Calculated properties

At the r2SCAN+rVV10 level, Li2ZrGeTe4 in P2/m shows an interband absorption edge of 0.70 eV, an α_s (opaque sample) of 59 %, a daylight transmission at 10 nm thickness of 44 %, a hyperbolic bandwidth of 0.00 eV and a mean imaginary part of the interband dielectric function from 800 to 2500 nm of 6.3.
According to DFT-r2SCAN, Ca2CuBe2P3 in P63/mmc has an interband absorption edge of 1.93 eV, an α_s (opaque sample) of 67 %, a daylight transmission at 10 nm thickness of 42 %, a hyperbolic bandwidth of 0.00 eV and a mean imaginary part of the interband dielectric function from 800 to 2500 nm of 0.08.
At the r2SCAN+rVV10 level, Tl2Sn2Se3 in C2/m shows an interband absorption edge of 0.90 eV, an α_s (opaque sample) of 52 %, a daylight transmission at 10 nm thickness of 17 %, a hyperbolic bandwidth of 0.00 eV and a mean imaginary part of the interband dielectric function from 800 to 2500 nm of 3.1.
At the r2SCAN+rVV10 level, TlSe-type InGaTe2 in I4/mcm shows an interband absorption edge of 0.89 eV, an α_s (opaque sample) of 57 %, a daylight transmission at 10 nm thickness of 24 %, a hyperbolic bandwidth of 0.00 eV and a mean imaginary part of the interband dielectric function from 800 to 2500 nm of 1.7.
At the r2SCAN+rVV10 level, trigonal WMoTeS₃ in #156 shows an interband absorption edge of 0.88 eV, an α_s (opaque sample) of 62 %, a daylight transmission at 10 nm thickness of 36 %, a hyperbolic bandwidth of 0.00 eV and a mean imaginary part of the interband dielectric function from 800 to 2500 nm of 2.3.
According to DFT-r2SCAN, monoclinic PtGeSb in #14 has an interband absorption edge of 0.31 eV, an α_s (opaque sample) of 47 %, a daylight transmission at 10 nm thickness of 15 %, a hyperbolic bandwidth of 0.00 eV and a mean imaginary part of the interband dielectric function from 800 to 2500 nm of 18.
At the r2SCAN+rVV10 level, monoclinic Au(SeH)Se in #12 shows an interband absorption edge of 1.04 eV, an α_s (opaque sample) of 61 %, a daylight transmission at 10 nm thickness of 32 %, a hyperbolic bandwidth of 0.00 eV and a mean imaginary part of the interband dielectric function from 800 to 2500 nm of 2.6.
According to r2SCAN+rVV10, hexagonal Ag₃BO₃ (silver orthoborate) in #194 has an interband absorption edge of 0.83 eV, an α_s (opaque sample) of 83 %, a daylight transmission at 10 nm thickness of 82 %, a hyperbolic bandwidth of 0.00 eV and a mean imaginary part of the interband dielectric function from 800 to 2500 nm of 1.1.